First-principles data

When a Ga atom (bonded to 4 O at 1.82 to 1.87 Å) in amorphous InGaZnO4 (defect-free, quenched sample 8) is calculated with LAK on r²SCAN geometries (remark: such values missed their lab check; a learned potential made the glass), the quadrupole coupling C_Q of ⁷¹Ga is 13.2 MHz.
When B substituting for C at the Si-core basal-plane 90° Shockley partial in hexagonal carborundum (P63mc) (4H polytype, Burgers vector 1/3⟨1-100⟩, line along ⟨11-20⟩, glide plane (0001), core structure: glide set, with the double-period reconstruction, one defect per 12.3 Å of line) is calculated with HSE06 on r²SCAN geometries (remark: the same calculation in r2SCAN missed its lab check in Si), the binding energy to the dislocation (positive if they attract, charge -1) is 0.97 eV and the binding energy to the dislocation (positive if they attract, charge +1) is 3.30 eV.
When gaseous InMe2(iPr) (name: isopropyldimethylindium) is calculated with ωB97M-V//ωB97X-D3(BJ), the change in the cation's energy on relaxing from the neutral's geometry is -1.04 eV.
We ran RPBE + a wind-force scattering model on the jump of one solute Al atom into a neighboring Rh vacancy in Rh (Fm-3m) (2.69 Å jump with fractional vector 0, 0.5, 0.5) (remark: the same calculation in r2SCAN missed its lab check; its sign is often wrong in transition metals) and found that its electron-wind coefficient K, the wind's effective charge times the resistivity (negative if pushed along the electron flow) (current along the jump) is 52 μΩ cm.
When tetragonal (P42/nmc) HfO2:Ca with Ca at a cation-site fraction of 6.25% and compensating V_O at an O-site fraction of 3.12% (clamped to the polar phase's (111) plane at +2% biaxial strain, in its own lowest orientation, one quasi-random Hf30Ca2O62 cell) is calculated with LDA (remark: not checked against measurements; the tetragonal cell is distorted, and is tetragonal only on average), the mean optical permittivity is 5.04.
When a neutral Be atom interacting with a neutral Ba atom in vacuum (lowest electronic state found, spin-unrestricted) is calculated with scalar-relativistic r²SCAN, the expectation value of S² (0.125 Å apart) is 2.05, the expectation value of S² (0.15 Å apart) is 2.01, the expectation value of S² (0.2 Å apart) is 0.00, the expectation value of S² (0.25 Å apart) is 0.00, the expectation value of S² (0.3 Å apart) is 2.00 and the expectation value of S² (0.35 Å apart) is 2.01.
When one impact of a neutral 6.8 eV Xe atom on bare Pt(111) surface (incident at 45° from the normal, on a line that passes 1.30 Å from Pt at the top and 0.93 Å from Pt at the top, slab at 0 K) is calculated with r²SCAN molecular dynamics (remark: one trajectory, not a mean), the greatest depth of the Xe (below the host's highest atom, negative above it) is -1.81 Å, the closest approach of the projectile to any Pt atom is 2.20 Å and the greatest recoil energy of any of the slab's Pt atoms is 1.48 eV.
We ran HISS on an In dangling bond (backed by two As and two O) near the interface of Al2O3 on In-terminated InAs(001) (1.0 Å into the InAs from interface 1, the upper cation-terminated (001) face of InAs against Al2O3, total charge 0, reaction: In• + H2 → In-H + H) (remark: one path at one site in one model; the released atom ends up bonded, not free; may include a change elsewhere in the stack; a carrier stays in the bands, so the reacting atoms have another charge; not checked against measurements) and found that its forward barrier is 1.70 eV, its reverse barrier is 1.00 eV and its reaction energy (final less initial state) is 0.70 eV.
We ran scalar-relativistic r²SCAN on an isolated pair of neutral V atoms (lowest electronic state found, spin-unrestricted) and found that its expectation value of S² (1.1 Å apart) is 0.00, its expectation value of S² (1.2 Å apart) is 0.00, its expectation value of S² (1.3 Å apart) is 2.00, its expectation value of S² (1.4 Å apart) is 2.00, its expectation value of S² (1.5 Å apart) is 2.00 and its expectation value of S² (1.6 Å apart) is 2.26.
We ran PBEsol ΔSCF on r²SCAN geometries on the germanium-hydrogen pair (Ge_Al–H_i) in aluminium nitride (charge 0, atom: Ge with 1 H at 1.71 Å and 4 N at 1.90 to 2.00 Å, part of the defect) (remark: such values missed their lab check) and found that its core-level Ge 2p binding-energy shift (relative to Ge on Al's site at charge +1) is -0.96 eV.
When a substrate-free HfO2 film with a thickness of 8 cation layers, cut parallel to the (011) plane of the polar Pca21 crystal (polar axis c, with 1 H2O taken up on each face per 37 Å² cell) is calculated with r²SCAN+rVV10 (remark: not checked against measurements; rough), the energy of a triplet state above the singlet is 4.9 eV.
We ran r²SCAN+rVV10//rev-vdW-DF2 on AlClF2(ads) → AlF2(ads) + Cl(ads) on IrAl(110) with mixed Al/Ir termination (remark: the same calculation in rev-vdW-DF2 missed its lab check; an earlier saddle may be higher) and found that its activation barrier from the adsorbed reactant is 0.34 eV and its energy of the transition state relative to the gas-phase reactant is -2.13 eV.
We ran r²SCAN-D4//PBE0-D3(BJ) on the gas-phase reaction Al(CH3)2F → Al(CH3)F + CH3 (remark: not checked against measurements) and found that its reaction enthalpy at 298 K is 322.5 kJ/mol.
We ran r²SCAN+rVV10 on a single Sn adatom on α-cristobalite SiO2(101) with 4.9 single silanols per nm² (unreacted with the surface) (remark: this method missed its lab check) and found that its binding energy against the free atom (positive if bound) is 0.77 eV.
When the gas-phase dissociative ionization e⁻ + GeCp(OH) → Ge(OH)⁺ + Cp + 2 e⁻ is calculated with CCSD(T)//ωB97X-D3(BJ) (remark: not checked against measurements), the thermochemical threshold energy at 0 K is 9.71 eV.
When baddeleyite-type (P21/c) HfO2 with Si substituting 3.12% of the cations and uncompensated vacancies on 1.56% of the O sites (stress-free, one quasi-random Hf31SiO63 cell) is calculated with r²SCAN+rVV10 (remark: not checked against measurements), the theoretical band gap (counting any defect levels) is 2.45 eV.